{"compound": "gamma′-AlPt3", "method": "rSCAN", "volume per atom [A^3/atom]": 15}
{"compound": "Na2HgBr2Cl2", "space_group": "Cmmm", "method": "LDA", "volume per atom [A^3/atom]": 25}
{"compound": "orthorhombic ordered Mg0.875Zn0.125O", "space_group": "Pmmm, orthorhombic", "method": "PET-MAD-S 1.6 (machine-learned potential)", "volume per atom [A^3/atom]": 9}
{"compound": "In2GaAlSb4", "space_group": "R3m", "method": "PBE0+SOC", "volume per atom [A^3/atom]": 32}
{"compound": "In4NP2Bi", "space_group": "P3m1", "method": "TM", "volume per atom [A^3/atom]": 25}
{"compound": "tetragonal MgCr4", "space_group": "I4/m, tetragonal", "method": "vdW-DF3-opt1", "volume per atom [A^3/atom]": 12}
{"compound": "monoclinic ZrSrAs2O8", "space_group": "C2/m, monoclinic", "method": "r2SCAN", "volume per atom [A^3/atom]": 15}
{"compound": "cubic GaCoRuTi", "space_group": "F-43m, cubic", "method": "LDA", "volume per atom [A^3/atom]": 12}
{"compound": "monoclinic HgCdSr4As4", "space_group": "Cm, monoclinic", "system": "+0.5% (001) biaxial strain", "method": "PET-OMat-S (machine-learned potential)", "volume per atom [A^3/atom]": 30}
{"compound": "Ta3MoCo2", "space_group": "Fmm2", "method": "HSE06", "volume per atom [A^3/atom]": 15}
{"compound": "tetragonal NiNbSi2", "space_group": "P4/nmm, tetragonal", "method": "PBEsol", "volume per atom [A^3/atom]": 14}
{"compound": "orthorhombic CoCu3", "space_group": "Pmmm, orthorhombic", "method": "rVV10", "volume per atom [A^3/atom]": 12}